Computed values

rock salt magnesium oxide, point defect N_O, charge 0, spin 1/2, about D3d symmetry, nucleus: Mg with 5 O at 2.07 to 2.12 Å and 1 N at 2.14 Å, 2.14 Å from the atom with the most spin, mean of 6 alike by DD-PBE0 on HSE06 geometries (remark: the isotropic part lacks core polarization) -> ²⁵Mg isotropic hyperfine coupling constant -0.55 MHz, b(²⁵Mg) = (A∥ − a)/2 -0.89 MHz